DFT results

With r2SCAN+rVV10, we obtain for a neutral Cl vacancy in La4AuCl3 in I4/mmm (Cl-rich) a formation enthalpy of 4.19 eV.
Calculations on a neutral vacancy on the Al sublattice (V_Al) in Y2AlTe in No. 63 (Al-rich conditions) with r2SCAN meta-GGA yield a formation enthalpy of 2.46 eV.
With r2SCAN meta-GGA, we obtain for a neutral vacancy on the C sublattice (V_C) in Nb2C in No. 62 (C-rich conditions) a formation enthalpy of 3.18 eV.
With r2SCAN meta-GGA, we obtain for a neutral vacancy on the Mg sublattice (V_Mg) in Mg5Au4Ge in No. 12 (Mg-rich conditions) a formation enthalpy of 1.21 eV.
Calculations on a neutral O vacancy in InRu2O6 in P-3m1 (O-rich) with r2SCAN meta-GGA yield a formation enthalpy of 3.20 eV.
With r2SCAN+rVV10, we obtain for a neutral vacancy on the Mo sublattice (V_Mo) in MgMo3S4 in No. 2 (Mo-rich conditions) a formation enthalpy of 2.37 eV.
With r2SCAN meta-GGA, we obtain for a neutral Cu vacancy in CuCd2GaSeS3 in Cm (Cu-rich) a formation enthalpy of 0.72 eV.
With r2SCAN meta-GGA, we obtain for a neutral vacancy on the O sublattice (V_O) in Ca2ScSbO6 in No. 14 (O-rich conditions) a formation enthalpy of 4.66 eV.
Calculations on a neutral vacancy on the S sublattice (V_S) in Zr3ZnS in No. 63 (S-rich conditions) with r2SCAN meta-GGA yield a formation enthalpy of 4.49 eV.
Calculations on a neutral vacancy on the Li sublattice (V_Li) in rock-salt LiCl (Li-rich conditions) with r2SCAN meta-GGA yield a formation enthalpy of 5.30 eV.
With r2SCAN meta-GGA, we obtain for a neutral vacancy on the Ir sublattice (V_Ir) in Ir3Al5 in No. 15 (Ir-rich conditions) a formation enthalpy of 1.60 eV.
Calculations on a neutral O vacancy in Cs2ZrO3 in Cmcm (O-rich) with r2SCAN meta-GGA yield a formation enthalpy of 5.96 eV.